Simulation summary

Task: estimate the transition-state theory on ωB97M-V//r²SCAN+rVV10 result for tricarbonyl(trimethylenemethane)ruthenium adsorbed on a full inhibitor layer of (tert-butyl)(dimethylamino)dimethylsilane (bound by SiMe2(tBu)(NMe2) + H* → SiC6H15* + C2H7N; 2.1 per nm²), less one molecule per cell, on amorphous SiO₂ with 4.1×10¹⁴ OH/cm² (1.45 nm² supercell) (remark: not checked against measurements; one patch of a glass that a learned potential made; the slab has a lower form; with estimated vibrations).
Answer: Arrhenius E_des for intact molecular desorption at 250 °C 0.63 eV, log10 k_des (k_des in s⁻¹) for desorption of the intact molecule at 150 °C 10.0, log10 k_des (k_des in s⁻¹) for desorption of the intact molecule at 250 °C 11.5 and log10 k_des (k_des in s⁻¹) for desorption of the intact molecule at 350 °C 12.4